We ran optPBE-vdW on CaZn2Sb2 (010) in Amm2, No. 38 (film thickness 12.9 Å) (remark: doubtful: it includes the strain energy of another functional's geometry) and found that its surface energy is 0.6 J/m^2.
When NaCd2InS4 in I-42m, No. 121 is calculated with MS1 (remark: doubtful: it includes the strain energy of another functional's geometry), the E_f is -0.8 eV/atom.